DFT results

| Compound | Space group | Method | n(P 3p) per atom summed over filled states | Occupied P 3p band centre relative to the VBM [eV] | n(O 2p) per atom summed over filled states | Occupied O 2p band centre relative to the VBM [eV] |
|---|---|---|---|---|---|---|
| farringtonite Mg3(PO4)2 | P2_1/c, No. 14 | r2SCAN | 1.0 | -4.70 | 5.2 | -2.43 |